Calculated properties

Q: What does rev-vdW-DF2 give for aluminum–ligand bond scission Al(N(CH3)2)Cl2* → AlCl2* + N(CH3)2* on Al/Ru-terminated RuAl(110)?
A: The TS Al···N distance (bond cleavage) is 2.38 Å, the modulus of the imaginary harmonic frequency of the transition structure on a rigid slab is 101 cm-1, the net QTAIM charge on the adsorbate in the transition state is -0.15 e and the ZPE correction to Ea,fwd is 0.06 eV.